Calculations on Y5N4 in P-3m1 with DFT (r2SCAN) yield a density of 5.56 g/cm³, an energy relative to the most stable decomposition products of 9 meV per atom, a cohesion energy of 6.15 eV per atom and a DOS at EF of 0.12 per eV per atom. Calculations on ordered Sc0.4Ga0.6N in Pmn2_1 with DFT (r2SCAN) yield a density of 5.20 g/cm³, an energy relative to the most stable decomposition products of 224 meV per atom and a cohesion energy of 5.09 eV per atom. Calculations on K2ThSb2 in Ibam (spin-restricted) with r²SCAN+rVV10 yield a density of 4.03 g/cm³ and a cohesion energy of 3.33 eV per atom. Calculations on La2MnIrN4 in Pnma with DFT (r2SCAN) yield a density of 8.38 g/cm³, an energy relative to the most stable decomposition products of 43 meV per atom, a cohesion energy of 5.64 eV per atom and a DOS at EF of 0.15 per eV per atom. With DFT (r2SCAN), we obtain for Ca3SiSe5 in R3m a density of 3.50 g/cm³, an energy relative to the most stable decomposition products of 97 meV per atom and a cohesion energy of 4.24 eV per atom. With DFT (r2SCAN), we obtain for Ti2MoCr in P2_1/m a density of 6.47 g/cm³, an energy relative to the most stable decomposition products of 55 meV per atom, a cohesion energy of 4.63 eV per atom and a DOS at EF of 0.77 per eV per atom. Calculations on AgCu2Se2 in P2_1/c with r²SCAN+rVV10 yield a density of 7.02 g/cm³, a cohesion energy of 3.48 eV per atom and a DOS at EF of 0.502 per eV per atom. Calculations on LaVP2 in C2/c with r²SCAN+rVV10 yield a density of 5.07 g/cm³, an energy relative to the most stable decomposition products of 63 meV per atom, a cohesion energy of 5.38 eV per atom and a DOS at EF of 0.21 per eV per atom. With r²SCAN+rVV10, we obtain for Ga2GeTe4 in Fd-3m a density of 5.86 g/cm³, an energy relative to the most stable decomposition products of 218 meV per atom, a cohesion energy of 2.95 eV per atom and a DOS at EF of 0.38 per eV per atom. Calculations on KFe4Sb12 in Im-3 with DFT (r2SCAN) yield a density of 7.23 g/cm³, a cohesion energy of 2.98 eV per atom and a DOS at EF of 0.36 per eV per atom. With r²SCAN+rVV10, we obtain for ZrAsF in P2 a density of 6.03 g/cm³, an energy relative to the most stable decomposition products of 93 meV per atom, a cohesion energy of 5.62 eV per atom and a DOS at EF of 0.18 per eV per atom. With DFT (r2SCAN), we obtain for Bi2Pa2NpHfO12 in C2/m a density of 10.42 g/cm³, an energy relative to the most stable decomposition products of 31 meV per atom and a cohesion energy of 6.57 eV per atom.